At the r²SCAN level, Ba2CuSe3 (space group P4/nmm) shows a density ρ of 5.43 g/cm^3, a decomposition energy (negative if stable) of 3 meV per atom, an atomisation energy per atom of 4.26 eV per atom and a DOS at the Fermi level of 0.24 per eV per atom.

According to r²SCAN, CaVC (space group P-1) has a density ρ of 2.73 g/cm^3, a decomposition energy (negative if stable) of 85 meV per atom, an atomisation energy per atom of 5.13 eV per atom and a DOS at the Fermi level of 0.47 per eV per atom.

At the r²SCAN+rVV10 level, Tl4ScOsO4F4 (space group Cmmm) shows a density ρ of 8.54 g/cm^3, a decomposition energy (negative if stable) of 69 meV per atom and an atomisation energy per atom of 4.67 eV per atom.

At the r²SCAN level, Hf5Nb7TeS5 (space group #99) shows a density ρ of 9.03 g/cm^3, an atomisation energy per atom of 6.17 eV per atom and a DOS at the Fermi level of 0.424 per eV per atom.